{"formula": "YBr2Cl", "sg": "P1", "xc": "r²SCAN+D3(BJ)", "formation energy [eV/atom]": -2.47}
{"formula": "InAu2PdCo", "sg": "P3m1", "xc": "AM05", "remark": "not the ground state; doubtful: it includes the strain energy of another functional's geometry", "formation energy [eV/atom]": 0.09}
{"formula": "Zn4STe3", "sg": "R3m", "xc": "BLYP", "remark": "doubtful: it includes the strain energy of another functional's geometry", "formation energy [eV/atom]": -0.55}
{"formula": "Cs2Sn2Br2Cl3I", "sg": "Amm2", "xc": "HSE06", "formation energy [eV/atom]": -1.39}
{"formula": "Al4Au4VNb3", "sg": "C2/m", "xc": "r2SCAN", "formation energy [eV/atom]": -0.33}
{"formula": "Ta3Rh", "sg": "Fm-3m", "xc": "MACE-MPA-0 (machine-learned potential)", "formation energy [eV/atom]": -0.20}
{"formula": "TaNbZr2N4", "sg": "Pmm2", "xc": "HSE06", "formation energy [eV/atom]": -1.46}
{"formula": "Ba2TaVN6", "sg": "Amm2", "xc": "PET-OMat-S (machine-learned potential)", "formation energy [eV/atom]": -0.86}